{"formula": "gaseous Co(vtms)(CO)2", "case": "name: dicarbonyl(vinyltrimethylsilane)cobalt", "xc": "ωB97M-V//ωB97X-D3(BJ)", "remark": "not checked against measurements", "adiabatic ionization energy [eV]": 6.43}
{"formula": "F adsorbed on clean Pd(111), coverage 3.8 nm⁻²", "case": "removal of one surface atom as Pd(g), 0.79 nm² surface cell", "xc": "RPBE//r²SCAN+rVV10", "remark": "not checked against measurements; an upper bound; its electronic state is in doubt; r2SCAN+rVV10's magnetism here may be an artefact", "removal energy (at the easiest site found, with any ligands taken from the surface) [eV]": 3.33}
{"formula": "α-cristobalite SiO2 (101) with silanol number αOH = 4.9 nm⁻² (single silanols)", "case": "C atom (in C3NiO3; bonded to O and Ni; one of 3 alike) of the adsorbed product of the step Ni(CO)4 → Ni(CO)3* + CO, 0.61 nm⁻² coverage", "xc": "r²SCAN ΔSCF on r²SCAN+rVV10 geometries", "remark": "not checked against measurements; the product may have lower forms", "initial-state part of the C 1s shift (relative to C bonded to O and Ni in gaseous Ni(CO)4) [eV]": -0.36}
{"formula": "the reaction N2O* → NO* + N* on Ru(0001) precovered with 2.9 tmm per nm²", "case": "1.02 nm² cell, tmm: trimethylenemethane", "xc": "harmonic transition-state theory on r²SCAN+rVV10//rev-vdW-DF2", "remark": "the same calculation in rev-vdW-DF2 missed its lab check on clean surfaces' barriers", "log10 of the forward rate constant in s⁻¹ (200 °C)": 10.4, "log10 of the forward rate constant in s⁻¹ (300 °C)": 10.9, "log10 of the forward rate constant in s⁻¹ (400 °C)": 11.2, "log10 of the backward rate constant in s⁻¹ (300 °C, per site at unit coverages)": -7.4, "log10 of the reaction probability per collision from the gas (300 °C, if the layer doesn't block it)": 0.0}